Computed values

When the (1 0 1) facet of NiYSi (Pnma) is calculated with RPBE, the adsorption energy of N by RPBE is -0.80 eV. When the (1 0 0) facet of BiRhCa (Pnma) is calculated with GGA-PBEsol, the surface energy is 0.84 J/m². We ran r²SCAN on CdInF5 (C2/c) and found that its formation energy is -2.63 eV per atom. When Ni7MgGe12O32 (Cm) is calculated with r²SCAN+U, the formation energy is -1.74 eV per atom. We ran r²SCAN+rVV10 on Ag8Cd3HfGe4Te12Se4 (Cm) and found that its density is 6.00 g/cm³, its energy above competing phases is 112 meV/atom, its cohesive energy is 3.10 eV/atom and its states at Fermi level is 0.21 per eV per atom. We ran r²SCAN+U on Cd2FeSbO6 (R3) and found that its magnetic moment is 0.00 μB per atom. We ran r²SCAN on Ga2Ca4N (I4_1/amd) and found that its density is 3.24 g/cm³, its energy above competing phases is 5 meV/atom, its cohesive energy is 3.38 eV/atom and its states at Fermi level is 0.29 per eV per atom. We ran r²SCAN+rVV10 on the (11-20) surface of NaGeN (P63mc) and found that its ionization energy is 3.21 eV. When a neutral Zn monovacancy in Zn2Sr2As3 (C2/m) (μ_Zn at the Zn-rich limit) is calculated with r²SCAN+rVV10, the formation energy is 1.07 eV. When rhombohedral Bi2Se3 (R-3m) is calculated with r²SCAN+rVV10, the density is 7.48 g/cm³, the energy above competing phases is -72 meV/atom and the cohesive energy is 3.08 eV/atom. Measurements on it find a density of 7.51 g/cm³ (298 K) and a cohesive energy of 2.62 eV per atom (heats of formation). We ran r²SCAN on WInO2 (R-3m) and found that its volume is 13.1 Å³ per atom. We ran HSE on cristobalite-like BPO4 and found that its formation energy is -2.42 eV per atom. We ran r²SCAN on AgZn2O4B (P2_1/c) and found that its volume is 12.6 Å³ per atom. When InCd2CuSe4 (Cm) is calculated with r²SCAN+rVV10, the magnetic moment is 0.00 μB per atom. We ran r²SCAN on the (110) surface of B2 TiOs (Pm-3m) (remark: on (110), next to Os and Ti) and found that its energy of H2O's fragments side by side in r2SCAN is -3.03 eV. We ran r²SCAN+rVV10 on the (1 1 0) facet of In2CuAgTe4 (I-4) (remark: perhaps lowered by a distortion) and found that its surface energy is 0.72 J/m². When the (1 1 1) facet of TiMgNd2O6 (P2_1/c) is calculated with r²SCAN, the surface energy is 1.34 J/m². We ran a fit to the RPA's screening (on r²SCAN's bands) on Mg3WO6 (P21/c) and found that its inverse range of the screening is 1.41 Å⁻¹. We ran DD-r²SCANH with spin-orbit coupling on TaAlSrBaO6 (F-43m) and found that its excess of the least direct gap over the band gap by DD-r2SCANH is 0.00 eV. When a neutral Sb vacancy in CaSb2Te4 (R-3m) (Sb-rich) is calculated with r²SCAN+rVV10, the formation energy is 1.50 eV. We ran r²SCAN on B2 MgSc and found that its volume is 23.3 Å³ per atom. When the (10-11) facet of Mg16Sr3 (P6_3/mmc) is calculated with r²SCAN, the adsorption energy of whole H2 in r2SCAN is -0.07 eV. When a neutral O vacancy in BiO2 (C2/c) is calculated with r²SCAN, the change of the net moment by a vacancy is 0.00 μB. When CaNbO4 (P-1) is calculated with HSEsol, the formation energy is -2.79 eV per atom.